SnSe₂/GeS van der Waals heterostructure by r2SCAN+rVV10 with HSE06 band edges -> conduction band offset ΔEc (positive if lower in GeS) -1.78 eV